Simulation summary

InAl3As4 (P-43m) (+2.25% uniaxial strain along [001]) was studied in DFT (PBE), where its mass density equals 4.099 g/cm³, its avg. NN distance rNN equals 2.519 Å, its shortest In–X distance (X in the first shell) equals 2.644 Å, its distance from In to its farthest first-shell neighbor equals 2.644 Å and its average lateral strain equals -0.709 %. AuCu (Pm-3m) was studied in DFT (PBE), where its mass density equals 14.45 g/cm³, its avg. NN distance rNN equals 2.689 Å, its cell parameter a equals 3.105 Å and its shortest distance between gold and a neighbouring atom equals 2.689 Å. In experiments on AuCu (tetra-auricupride, P4/mmm), the density is 15.03 g/cm³.